DFT results

Compound & Space group & Functional & Remark & Result \\
\hline
P4/nmm PbBrF(001) on R3m GeTe(11-20) & - & r²SCAN+rVV10 with HSE06 band edges & this method missed its lab check & conduction band offset (film relative to the substrate) -0.29 eV \\
platinum indium boride (Pt7InB2) & C222 & r2SCAN & - & universal anisotropy 1.6 \\